Computed values

| formula | space group | case | method | vibrational energy ħω of O in the fixed host (lowest of three modes) [meV] | vibrational energy ħω of O in the fixed host (middle of three modes) [meV] | vibrational energy ħω of O in the fixed host (highest of three modes) [meV] |
|---|---|---|---|---|---|---|
| trigonal divanadium nitride | P-31m | bound O–vacancy pair, with the vacancy on the N site,, energetically preferred N site, 6 V in the coordination shell of O | r2SCAN | 62 | 64 | 64 |